## orthorhombic NiPd14Pt [Amm2]
r2SCAN results
DOS(E_F): 1.16 per eV per atom

## YMgNi [Pmma]
r2SCAN results
DOS(E_F): 0.67 per eV per atom

## tetragonal ordered SrAu2In0.5Al1.5 [P-4m2]
r2SCAN results
DOS(E_F): 0.43 per eV per atom

## cubic BaBi4Cu3O12 [Im-3]
r²SCAN+U results
DOS(E_F): 0.12 per eV per atom

## Hf3Rh4Zn [R-3m]
r2SCAN results
DOS(E_F): 0.79 per eV per atom

## trigonal V2C (vanadium hemicarbide) [P-3m1]
r2SCAN results
DOS(E_F): 0.35 per eV per atom

## tetragonal LaCu2GeP [P4/nmm]
r2SCAN results
DOS(E_F): 0.10 per eV per atom

## orthorhombic La3Rh2Cu2Si4 [Immm]
r2SCAN results
DOS(E_F): 0.62 per eV per atom